Computed values

Crystal & Case & Functional & Remark & Core-level Mo 3d5/2 binding energy (from the Fermi level, calibrated to one measured line) [eV] & Core-level Mo 3d5/2 binding-energy shift (relative to the substrate's own line) [eV] \\
\hline
adsorbate-free Mo(110) & surface Mo atom (bonded to 10 Mo, and to Cl of the adsorbate; level with the adsorbate-free surface's top heavy atom; one of 6 alike) beside reacted Cl2 (split into 2 × Cl (on Mo)), coverage 0.89 × 10¹⁴ cm⁻² & RPBE ΔSCF on r²SCAN+rVV10 geometries & other products may be lower & 227.73 & -0.17 \\